Calculated properties

cadmium mercury magnesium oxide (Cd$_{3}$HgMg$_{2}$O$_{6}$) [P1, No. 1] by GGA-PBEsol => calculated band gap 0.44 eV
CuI$_{2}$Br (110) [P2$_{1}$/m, No. 11], 11.2-Å-thick slab by PBEsol+D3 (remark: doubtful: a missing or small moment may come from starting with too little spin, or none) => calculated band gap 0.00 eV
Y$_{6}$Au$_{5}$Sn intermetallic [Cmmm, No. 65], (010) slab, 22.8-Å-thick slab by HISS => calculated band gap 0.00 eV
Cd3S2Te [P3m1] by LDA => calculated band gap 0.00 eV
MgTi$_{2}$Pt$_{2}$ intermetallic [P4/mbm, No. 127], (101) slab, 9.6-Å-thick slab by HSE12s => calculated band gap 0.00 eV
Hf$_{4}$PdCu intermetallic [P4/mmm, No. 123] by HSE => calculated band gap 0.00 eV
Ta2Ti3C5 [Immm], (010) surface, 4.4 Å film by HSE => calculated band gap 0.00 eV
Ca5Mg [P-6m2] by HSE => calculated band gap 0.00 eV